DFT results

Ba2TeF2 (I4/mmm) by r2SCAN+rVV10 -> principal component of the electric field gradient at the fluorine site 0.32 ×10²¹ V/m², F-site field-gradient asymmetry parameter 0.00
Nb₄CoRh₅ (P1̄) by r2SCAN meta-GGA -> principal component of the electric field gradient at the cobalt site 2.25 ×10²¹ V/m², Co-site field-gradient asymmetry parameter 0.47, magnitude of CQ(Co) 22.8 MHz, highest zero-field quadrupole resonance frequency of the Co nuclei 4.78 MHz
RbLuNiO3 (Cmcm) by r2SCAN+U -> principal component of the electric field gradient at the rubidium site 7.85 ×10²¹ V/m², Rb-site field-gradient asymmetry parameter 0.48, magnitude of CQ(Rb) 25.3 MHz, highest zero-field quadrupole resonance frequency of the Rb nuclei 13.1 MHz, principal component of the electric field gradient at the lutetium site 17.8 ×10²¹ V/m², Lu-site field-gradient asymmetry parameter 0.84
YIr₂Si (I4₁/amd) by r2SCAN meta-GGA -> principal component of the electric field gradient at the yttrium site -3.15 ×10²¹ V/m², Y-site field-gradient asymmetry parameter 0.22, principal component of the electric field gradient at the silicon site -2.76 ×10²¹ V/m², Si-site field-gradient asymmetry parameter 0.10
Y₂NiSn (P2₁/m) by r2SCAN meta-GGA -> principal component of the electric field gradient at the nickel site 5.72 ×10²¹ V/m², Ni-site field-gradient asymmetry parameter 0.14, magnitude of CQ(Ni) 22.4 MHz, highest zero-field quadrupole resonance frequency of the Ni nuclei 11.2 MHz, principal component of the electric field gradient at the tin site -5.83 ×10²¹ V/m², Sn-site field-gradient asymmetry parameter 0.29
ordered Mg₀.₅Cd₀.₅Se (R3m) by r2SCAN+rVV10 -> principal component of the electric field gradient at the magnesium site 0.083 ×10²¹ V/m², Mg-site field-gradient asymmetry parameter 0.00, magnitude of CQ(Mg) 0.399 MHz, highest zero-field quadrupole resonance frequency of the Mg nuclei 0.120 MHz, principal component of the electric field gradient at the cadmium site -0.34 ×10²¹ V/m², Cd-site field-gradient asymmetry parameter 0.00
Ca₇HfN₆ (Ibam) by r2SCAN meta-GGA -> principal component of the electric field gradient at the hafnium site 25.1 ×10²¹ V/m², Hf-site field-gradient asymmetry parameter 0.06, magnitude of CQ(Hf) 2042 MHz, highest zero-field quadrupole resonance frequency of the Hf nuclei 437 MHz
CsTlSb (P1̄) by r2SCAN+rVV10 -> principal component of the electric field gradient at the antimony site 29.0 ×10²¹ V/m², Sb-site field-gradient asymmetry parameter 0.64, magnitude of CQ(Sb) 381 MHz, highest zero-field quadrupole resonance frequency of the Sb nuclei 107 MHz